DFT results

amorphous SiO₂ surface with an F coverage of 4.1 nm⁻², ligand transfer F* + BCl3 → Cl* + BFCl2, which hands Cl to a top Si atom (originally bonded to 3 O and 1 F), surface unit cell of 1.45 nm² by rev-vdW-DF2//r2SCAN+rVV10 (remark: not checked against measurements; one patch of a glass that a learned potential made) -> pre-reaction adsorption energy, negative for a bound state -0.38 eV, E_rxn, isolated reactants to isolated products -0.03 eV, energy of the adsorbed products relative to the separated reactants, before desorption -0.18 eV, desorption energy (E_des) of the gas-phase product 0.15 eV
Si(111)-H surface, reaction SiH4(g) + H* → SiH3* + H2(g) (exchange with a surface group; the molecule's Si atom gives one of its own H atoms to the leaving group, and takes the surface's) at a surface Si atom, surface cell area 1.15 nm² by HSE06-D3(BJ)//r2SCAN+rVV10 (remark: not checked against measurements) -> adsorption energy prior to reaction, negative for binding -0.21 eV, energy of reaction between isolated reactants and isolated products -0.30 eV, E(adsorbed products) − E(separated reactants), before desorption -0.35 eV, E_des of the gaseous product 0.05 eV